{"compound": "ordered Mg0.5Zn0.5O", "space_group": "Cm", "system": "+2.4% uniaxial strain along [010]", "method": "rigid-ion Morse (force field)", "energy relative to the unstrained cell [meV/atom]": 1.704, "uniaxial stress, positive in tension [GPa]": 1.815}
{"compound": "YTlBr4", "space_group": "Cmmm", "system": "+2.25% uniaxial strain along [001]", "method": "PET-OMAD-S (machine-learned potential)", "energy relative to the unstrained cell [meV/atom]": 1.433, "uniaxial stress, positive in tension [GPa]": 0.545}
{"compound": "ScAlB2N4", "space_group": "Pm", "system": "-2% uniaxial strain along [001]", "method": "SevenNet-0 (machine-learned potential)", "energy relative to the unstrained cell [meV/atom]": 3.050, "uniaxial stress, positive in tension [GPa]": -5.624}
{"compound": "1T-HfSe2", "system": "+0.75% shear strain between [11-20] and [0001]", "method": "r²SCAN+rVV10", "energy relative to the unstrained cell [meV/atom]": 0.049, "shear stress [GPa]": 0.090}
{"compound": "tetragonal SrHfO3", "system": "+1.5% biaxial strain in the (001) plane", "method": "DFT-PBE", "remark": "doubtful", "energy relative to the unstrained cell [meV/atom]": 5.324}
{"compound": "ordered Hf0.8Zr0.2Se2", "space_group": "P-3m1", "system": "-2.4% biaxial strain in the (0001) plane", "method": "rev-vdW-DF2", "energy relative to the unstrained cell [meV/atom]": 13.22, "mean in-plane stress, positive in tension [GPa]": -3.481}
{"compound": "TiMo2C3", "space_group": "P-6m2", "system": "+3% biaxial strain in the (0001) plane", "method": "SevenNet-l3i5 (machine-learned potential)", "energy relative to the unstrained cell [meV/atom]": 36.06, "mean in-plane stress, positive in tension [GPa]": 17.58}
{"compound": "Ba2ZrTiO6", "space_group": "P4/mmm", "system": "+2% biaxial strain in the (001) plane", "method": "SevenNet-0 (machine-learned potential)", "energy relative to the unstrained cell [meV/atom]": 10.51, "mean in-plane stress, positive in tension [GPa]": 5.718}
{"compound": "Mg2ZnO3", "space_group": "Immm", "system": "+1% biaxial strain in the (010) plane", "method": "PET-MAD-S 1.6 (machine-learned potential)", "energy relative to the unstrained cell [meV/atom]": 1.710, "mean in-plane stress, positive in tension [GPa]": 2.813}
{"compound": "In5GaSb6", "space_group": "C2/m", "system": "+1.2% shear strain between [010] and [001]", "method": "DFT-r2SCAN", "energy relative to the unstrained cell [meV/atom]": 0.177, "shear stress [GPa]": 0.161}
{"compound": "Cu2WS4", "system": "two-dimensional crystal, +2% biaxial strain in its plane", "method": "DFT-PBEsol", "energy relative to the unstrained cell [meV/atom]": 6.113, "mean in-plane stress, positive in tension [N/m]": 1.219}
{"compound": "kesterite-type Cu2ZnSnS4", "system": "-0.8% biaxial strain in the (001) plane", "method": "MACE-MPA-0 (machine-learned potential)", "energy relative to the unstrained cell [meV/atom]": 0.518, "mean in-plane stress, positive in tension [GPa]": -0.516}
{"compound": "In6WO12", "space_group": "R-3", "system": "+2% uniaxial strain along [11-20], other dimensions held", "method": "DFT-PBEsol", "energy relative to the unstrained cell [meV/atom]": 2.976, "uniaxial stress, positive in tension [GPa]": 4.551}
{"compound": "ordered Zr0.5Ti0.5O2", "space_group": "I-4m2", "system": "-1.2% uniaxial strain along [110]", "method": "DFT-PBEsol", "energy relative to the unstrained cell [meV/atom]": 0.792, "uniaxial stress, positive in tension [GPa]": -1.587}
{"compound": "ordered Ga0.5Al0.5As", "space_group": "P-4m2", "system": "-4.5% biaxial strain in the (001) plane", "method": "r²SCAN+D3(BJ)", "energy relative to the unstrained cell [meV/atom]": 39.20, "mean in-plane stress, positive in tension [GPa]": -6.516}
{"compound": "Pt4GeSi3", "space_group": "Pmc21", "system": "-1% uniaxial strain along [010]", "method": "DFT-PBE", "energy relative to the unstrained cell [meV/atom]": 0.864, "uniaxial stress, positive in tension [GPa]": -1.591}
{"compound": "Hf2ZrNb2N5", "space_group": "I4mm", "system": "-0.8% biaxial strain in the (100) plane", "method": "PET-MAD-S 1.6 (machine-learned potential)", "energy relative to the unstrained cell [meV/atom]": 1.815, "mean in-plane stress, positive in tension [GPa]": -3.252}
{"compound": "PtTe2", "space_group": "P-3m1", "system": "-0.5% biaxial strain in the (10-10) plane", "method": "MACE-MPA-0 (machine-learned potential)", "energy relative to the unstrained cell [meV/atom]": 0.359, "mean in-plane stress, positive in tension [GPa]": -0.448}
{"compound": "MoGeSi", "space_group": "Pnma", "system": "+2.4% biaxial strain in the (001) plane", "method": "PET-MAD-S 1.6 (machine-learned potential)", "energy relative to the unstrained cell [meV/atom]": 21.59, "mean in-plane stress, positive in tension [GPa]": 9.166}
{"compound": "K2TaNbO6", "space_group": "P4/mmm", "system": "+4.5% shear strain between [110] and [001]", "method": "PET-OMat-S (machine-learned potential)", "energy relative to the unstrained cell [meV/atom]": 7.677, "shear stress [GPa]": 4.160}
{"compound": "BN", "space_group": "F-43m", "system": "+3% uniaxial strain along [111]", "method": "CHGNet 0.3.0 (machine-learned potential)", "energy relative to the unstrained cell [meV/atom]": 9.585, "uniaxial stress, positive in tension [GPa]": 17.52}
{"compound": "Li2RhAl", "space_group": "F-43m", "system": "+3.6% uniaxial strain along [110]", "method": "DFT-PBEsol", "remark": "doubtful", "energy relative to the unstrained cell [meV/atom]": 6.840}
{"compound": "Mg6ZnO7", "space_group": "R-3m", "system": "+2% uniaxial strain along [11-20]", "method": "rigid-ion Morse (force field)", "energy relative to the unstrained cell [meV/atom]": 2.920, "uniaxial stress, positive in tension [GPa]": 4.876}
{"compound": "rutile HfO2", "space_group": "P42/mnm", "system": "-3% uniaxial strain along [100], other dimensions held", "method": "WC", "energy relative to the unstrained cell [meV/atom]": 10.31, "uniaxial stress, positive in tension [GPa]": -8.373}
{"compound": "HfZrCN", "space_group": "P-6m2", "system": "-1% biaxial strain in the (0001) plane", "method": "DFT-PBEsol", "remark": "doubtful: it includes the strain energy of another functional's geometry", "energy relative to the unstrained cell [meV/atom]": -3.768}
{"compound": "PtS", "space_group": "P42/mmc", "system": "-2% biaxial strain in the (001) plane", "method": "SevenNet-0 (machine-learned potential)", "energy relative to the unstrained cell [meV/atom]": 5.107, "mean in-plane stress, positive in tension [GPa]": -2.112}
{"compound": "tetragonal SiS2", "space_group": "I-42d", "system": "-3% uniaxial strain along [100]", "method": "DFT-r2SCAN", "energy relative to the unstrained cell [meV/atom]": 2.280, "uniaxial stress, positive in tension [GPa]": -1.080}
{"compound": "SnGeSeTe", "space_group": "R3m", "system": "+1% biaxial strain in the (11-20) plane, other dimensions held", "method": "DFT-PBE", "energy relative to the unstrained cell [meV/atom]": 1.132, "mean in-plane stress, positive in tension [GPa]": 0.736}
{"compound": "face-centered cubic Co", "system": "-2.4% biaxial strain in the (001) plane", "method": "PET-OMat-S (machine-learned potential)", "energy relative to the unstrained cell [meV/atom]": 9.873, "mean in-plane stress, positive in tension [GPa]": -6.244}
{"compound": "BaCaMg2Zn2", "space_group": "Amm2", "system": "-1% biaxial strain in the (100) plane", "method": "DFT-PBE", "remark": "doubtful", "energy relative to the unstrained cell [meV/atom]": 1.081}
{"compound": "Ga2Al2N2AsP", "space_group": "P2", "system": "+0.5% biaxial strain in the (001) plane", "method": "MACE-MPA-0 (machine-learned potential)", "remark": "doubtful: it relaxed to a cell whose proportions differ from the given one's by over 8%", "energy relative to the unstrained cell [meV/atom]": 0.301, "mean in-plane stress, positive in tension [GPa]": 0.600}
{"compound": "ScInGaN3", "space_group": "P3m1", "system": "-0.8% biaxial strain in the (10-10) plane", "method": "SCAN", "energy relative to the unstrained cell [meV/atom]": 2.083, "mean in-plane stress, positive in tension [GPa]": -3.228}